Simulation summary

Formula & Space group & System & Theory & Remark & Result \\
\hline
InSc$_{2}$N$_{3}$ & I4/mmm, #139 & uniaxial strain ∥ [001]: -1.5% & SevenNet-0 (machine-learned potential) & - & frequency of the lowest Γ-point optical mode (negative values denote imaginary frequencies) 140.2 cm-1 \\
ZnHgTe$_{2}$ & P3m1, #156 & - & DFT-LDA & - & frequency of the lowest Γ-point optical mode (negative values denote imaginary frequencies) 27.13 cm-1 \\
CrMoO6 & P4mm & - & DFT (PBEsol) & doubtful: it relaxed to a cell whose proportions differ from the given one's by over 8% & frequency of the lowest Γ-point optical mode (negative values denote imaginary frequencies) -436.1 cm-1 \\
NbTaLi$_{2}$O$_{6}$ & R$\bar{3}$, #148 & - & DFT (PBEsol) & - & frequency of the lowest Γ-point optical mode (negative values denote imaginary frequencies) -93.20 cm-1; ⟨ε$_{∞}$⟩ 5.860; isotropically averaged refractive index n(λ → ∞) 2.421; optical birefringence (extraordinary minus ordinary) 0.108 \\
NbScGe$_{4}$ & F222, #22 & - & PET-OMAD-S (machine-learned potential) & - & frequency of the lowest Γ-point optical mode (negative values denote imaginary frequencies) 92.20 cm-1 \\
molybdenum(IV) selenide (MoSe$_{2}$) & - & two-dimensional crystal & MS2 & - & frequency of the lowest Γ-point optical mode (negative values denote imaginary frequencies) 169.7 cm-1 \\
dimagnesium silicate (Mg$_{2}$SiO$_{4}$) & P$\bar{3}$m1, #164 & under biaxial strain of +3% in the (10$\bar{1}$0) plane, other dimensions fixed & DFT (PBEsol) & - & frequency of the lowest Γ-point optical mode (negative values denote imaginary frequencies) 141.0 cm-1 \\
CuAgBr$_{2}$ & P$\bar{4}$m2, #115 & - & vdW-DF-cx & - & frequency of the lowest Γ-point optical mode (negative values denote imaginary frequencies) -36.06 cm-1 \\
GaInPSb & Pmm2, #25 & ε$_{biax}$ = -0.8% in the (001) plane & PET-OMAD-S+D3(BJ) (machine-learned potential) & - & frequency of the lowest Γ-point optical mode (negative values denote imaginary frequencies) 50.06 cm-1 \\
SiGe & P3m1, #156 & +1.5% axial strain along [0001] at fixed cross-section & DFT (PBEsol) & - & frequency of the lowest Γ-point optical mode (negative values denote imaginary frequencies) 45.58 cm-1 \\
Li$_{5}$Ca & P6/mmm, #191 & - & DFT-LDA & - & frequency of the lowest Γ-point optical mode (negative values denote imaginary frequencies) 16.17 cm-1 \\
Si3CO8 & C2 & - & MACE-MPA-0 (machine-learned potential) & - & frequency of the lowest Γ-point optical mode (negative values denote imaginary frequencies) 54.12 cm-1 \\